crystal	system	method	remark	core-level Ru 3d5/2 binding energy (from the Fermi level, calibrated to one measured line) [eV]	core-level Ru 3d5/2 binding-energy shift (relative to the substrate's own line) [eV]	initial-state part of the Ru 3d5/2 shift (relative to the substrate's own line) [eV]	final-state (screening) part of the Ru 3d5/2 shift (relative to the substrate's own line) [eV]
Ru(0001) surface with a 1/4 ML p(2×2) oxygen adlayer in hcp hollow sites	surface Ru atom (bonded to 9 Ru, and to Cl of the adsorbate; 1.2 Å below the adsorbate-free surface's top heavy atom; one of 2 alike) beside intact adsorbed WCl5, coverage 0.99 per nm²	r²SCAN ΔSCF on r²SCAN+rVV10 geometries	its lab check passed, but had no case like this	279.77	-0.23	-0.31	0.08